First-principles data

formula; space group; theory; result
Zn₆Y₅Ca; Cmmm; r2SCAN; resistivity times mean free path along worst axis 18.9 ×10⁻¹⁶ Ω m²
Ba2GaAmSe5; P-1; r2SCAN+rVV10; "resistivity times mean free path along worst axis 526 ×10⁻¹⁶ Ω m²; spin polarisation of current 100 %"
Ca5Bi3O12; P-62m; r2SCAN; resistivity times mean free path along worst axis 83.2 ×10⁻¹⁶ Ω m²
Sc3Mg3PtAu2; P-62m; r2SCAN; resistivity times mean free path along worst axis 27.7 ×10⁻¹⁶ Ω m²
Al₁₅Au₃Cu₂Y₅; I4mm; r2SCAN; resistivity times mean free path along worst axis 42.7 ×10⁻¹⁶ Ω m²
GaCrSc₂C; P4/mmm; r2SCAN; resistivity times mean free path along worst axis 19.7 ×10⁻¹⁶ Ω m²
Cu3Sn3S8; R-3m; r2SCAN; "resistivity times mean free path along worst axis 139 ×10⁻¹⁶ Ω m²; spin polarisation of current -100 %"
GaCu₂La; P6₃/mmc; r2SCAN; "resistivity times mean free path along worst axis 17.0 ×10⁻¹⁶ Ω m²; spin polarisation of current 4 %"
In₂ZnMgLa; I4̄m2; r2SCAN; resistivity times mean free path along worst axis 35.1 ×10⁻¹⁶ Ω m²
Ir₃Sc₂Si; P6₃/mmc; r2SCAN; resistivity times mean free path along worst axis 26.2 ×10⁻¹⁶ Ω m²
Ba2ZnSb; Amm2; r2SCAN+rVV10; "resistivity times mean free path along worst axis 193 ×10⁻¹⁶ Ω m²; spin polarisation of current 9 %"
VTa₄Si₃; I4/mcm; r2SCAN; resistivity times mean free path along worst axis 24.5 ×10⁻¹⁶ Ω m²
Ga₃Fe₂Mn; Cmmm; r2SCAN; resistivity times mean free path along worst axis 23.4 ×10⁻¹⁶ Ω m²
CrCo2Ni5; Pbam; r2SCAN; "resistivity times mean free path along worst axis 11.7 ×10⁻¹⁶ Ω m²; spin polarisation of current 17 %"
Pd₅SrSi₂; Immm; r2SCAN; resistivity times mean free path along worst axis 26.2 ×10⁻¹⁶ Ω m²
Pt₂LaSi₂; P2₁/c; r2SCAN; resistivity times mean free path along worst axis 74.6 ×10⁻¹⁶ Ω m²
SnPtMg₂La; I4mm; r2SCAN; resistivity times mean free path along worst axis 18.6 ×10⁻¹⁶ Ω m²
RhNi₂Mo; Pnma; r2SCAN; resistivity times mean free path along worst axis 23.7 ×10⁻¹⁶ Ω m²
Cu₂BaAs₄; Fddd; r2SCAN; resistivity times mean free path along worst axis 47.9 ×10⁻¹⁶ Ω m²
SnIr₂Ge; P2₁/c; r2SCAN; resistivity times mean free path along worst axis 24.6 ×10⁻¹⁶ Ω m²
Ag₆MgCa; Pmm2; r2SCAN; resistivity times mean free path along worst axis 15.7 ×10⁻¹⁶ Ω m²
Al₅RhHf; P4/mmm; r2SCAN; resistivity times mean free path along worst axis 22.7 ×10⁻¹⁶ Ω m²
PtRuZr₆; I4/mmm; r2SCAN; resistivity times mean free path along worst axis 18.4 ×10⁻¹⁶ Ω m²
Ti11Ni4Ga9; Cmmm; r2SCAN; "resistivity times mean free path along worst axis 63.8 ×10⁻¹⁶ Ω m²; spin polarisation of current 7 %"